Calculated properties

When the reaction Ni(acac)2* → Ni(CH3C(O)CHC(CH2)O)(acac)* + H* on Ni/Si-terminated NiSi(111) precovered with 2.6 H per nm² (1.54 nm² cell, acac: acetylacetonate) is calculated with optB88-vdW//rev-vdW-DF2 (remark: the same calculation in rev-vdW-DF2 missed its lab check on clean surfaces' barriers; it binds differently on the clean surface), the transition-state destabilization relative to the clean surface, both energies referenced to the gas (positive = less stable) is 0.79 eV. We ran optB88-vdW//rev-vdW-DF2 on the reaction Ir(CH2CHCH2)(CO)3* → Ir(CH2CHCH2)(CO)2* + CO* on Ir(111) precovered with 3.1 CH2CHCH2 per nm² (1.61 nm² cell) (remark: the same calculation in rev-vdW-DF2 missed its lab check on clean surfaces' barriers; the clean surface's value is doubtful; it binds differently on the clean surface) and found that its transition-state destabilization relative to the clean surface, both energies referenced to the gas (positive = less stable) is 1.05 eV. When the reaction Ni(CH₂CHCH₂)₂* → Ni(CH₂CHCH₂)(CH₂CHCH)* + H* on Ni-terminated δ-Ni₂Si(100) (axes b < a < c) precovered with 2.9 N(CH₃)₂ per nm² (slab area 1.05 × 10⁻¹⁴ cm² per cell) is calculated with r²SCAN+rVV10//rev-vdW-DF2 (remark: the same calculation in rev-vdW-DF2 missed its lab check on clean surfaces' barriers; the layer rearranges into a higher form than its reference, and a lower one may exist; it binds differently on the clean surface), the transition-state destabilization relative to the clean surface, both energies referenced to the gas (positive = less stable) is 1.46 eV. We ran RPBE//rev-vdW-DF2 on the reaction Rh(EtCp)(cod)* → Rh(cyclo[C(CHCH3)CHCHCHCH])(cod)* + H* on Rh(111) precovered with 10.2 H per nm² (1.57 nm² cell, cod: 1,5-cyclooctadiene) and found that its transition-state destabilization relative to the clean surface, both energies referenced to the gas (positive = less stable) is 0.30 eV. When the reaction SiHCl3* → SiHCl2* + Cl* on Si-terminated tetragonal MoSi2(112) precovered with 12.1 O per nm² (1.24 nm² cell) is calculated with optB88-vdW//rev-vdW-DF2 (remark: the same calculation in rev-vdW-DF2 missed its lab check on clean surfaces' barriers; the layer has a lower arrangement that the search missed; the surface itself rearranges; may include a further rebuilding of the surface; the barrier may be too low, as DFT didn't follow the whole path; it binds differently on the clean surface), the transition-state destabilization relative to the clean surface, both energies referenced to the gas (positive = less stable) is 0.42 eV. We ran r²SCAN+rVV10//rev-vdW-DF2 on silicon-assisted abstraction MoCl₄* + Si* → MoCl₃* + SiCl* on Mo(321) precovered with 5.4 Si per nm² (slab area 1.11 × 10⁻¹⁴ cm² per cell) (remark: the same calculation in rev-vdW-DF2 missed its lab check on clean surfaces' barriers) and found that its transition-state destabilization relative to the clean surface, both energies referenced to the gas (positive = less stable) is 2.44 eV. When the reaction Ni(EtCp)2* → Ni(EtCp)* + (EtCp)* on Al/Ni-terminated NiAl(110) precovered with 12.2 Al per nm² (slab area 1.64 × 10⁻¹⁴ cm² per cell) is calculated with optB88-vdW//rev-vdW-DF2 (remark: the same calculation in rev-vdW-DF2 missed its lab check on clean surfaces' barriers; DFT didn't follow the whole path; it binds differently on the clean surface; the clean surface's value is doubtful), the transition-state destabilization relative to the clean surface, both energies referenced to the gas (positive = less stable) is -0.50 eV. We ran RPBE//rev-vdW-DF2 on the TaI₅* → TaI₄* + I* step on Al-terminated Al₃Ta(110) at a CH₃CH(CH₂)CH₃ precoverage of 3.6 nm⁻² (slab area 1.4 × 10⁻¹⁴ cm² per cell) (remark: the layer rearranges into a higher form than its reference, and a lower one may exist; it binds differently on the clean surface) and found that its transition-state destabilization relative to the clean surface, both energies referenced to the gas (positive = less stable) is 2.36 eV. We ran optB88-vdW//rev-vdW-DF2 on the reaction Ru(acac)2(CO)2* → Ru(CH3C(O)CHC(CH2)O)(acac)(CO)2* + H* on Ru(10-15) precovered with 8.9 H per nm² (1.69 nm² cell, acac: acetylacetonate) (remark: the same calculation in rev-vdW-DF2 missed its lab check on clean surfaces' barriers; it binds differently on the clean surface) and found that its transition-state destabilization relative to the clean surface, both energies referenced to the gas (positive = less stable) is 1.33 eV. When the reaction Ti(N(CH3)2)2Cl2* → Ti(N(CH3)2)2Cl* + Cl* on Al-terminated Al3Ti(110) precovered with 7.1 CH3 per nm² (slab area 1.4 × 10⁻¹⁴ cm² per cell) is calculated with rev-vdW-DF2 (remark: this method missed its lab check on clean surfaces' barriers; the layer has a lower arrangement that the search missed; the layer rearranges into a higher form than its reference, and a lower one may exist; the search may have missed a lower arrangement of the layer; the layer is metastable; only an estimate, as no saddle converged; it binds differently on the clean surface), the transition-state destabilization relative to the clean surface, both energies referenced to the gas (positive = less stable) is 1.90 eV. We ran rev-vdW-DF2 on the reaction Si2H6* + I* → SiH3SiH2* + HI* on Si-terminated Mo3Si(110) precovered with 5.9 I per nm² (1.35 nm² cell) (remark: this method missed its lab check on clean surfaces' barriers; the barrier may be too high, as the path starts above the reactants' lowest state; the layer rearranges into a higher form than its reference, and a lower one may exist; it binds differently on the clean surface) and found that its transition-state destabilization relative to the clean surface, both energies referenced to the gas (positive = less stable) is 2.55 eV. When the reaction ScBr3* + Al* → ScBr2* + AlBr* on Al/Sc-terminated Al3Sc(111) precovered with 16.4 Al per nm² (slab area 1.16 × 10⁻¹⁴ cm² per cell) is calculated with optB88-vdW//rev-vdW-DF2 (remark: the same calculation in rev-vdW-DF2 missed its lab check on clean surfaces' barriers; the surface itself rearranges; the layer rearranges into a lower form than its reference), the transition-state destabilization relative to the clean surface, both energies referenced to the gas (positive = less stable) is 0.12 eV.